Simulation summary

formula; space group; system; lab value; functional; calculated widest DOS gap near the Fermi level EF [eV]; calculated energy gap between occupied and unoccupied states [eV]
HfSn3S5Se3; Pm; Pb_{Sn} center (site 2 of 3), substituted fraction x = 1/9; -; DD-PBE0; 1.122; 1.122
orthorhombic SrSnO3; Pnma; Nb substituting for Sn, 1 in 8; undoped SrSnO3 (Pnma): band gap = 4.16 eV; HSE; 3.622; 0.000
double perovskite Ba2YSbO6; -; Hf_{Y} center, substituted fraction x = 1/4; -; AM05; 3.277; 0.000
BaCuAs; P213; neutral Ba interstitial, 24-atom cell; -; DD-r2SCANH; 0.641; 0.000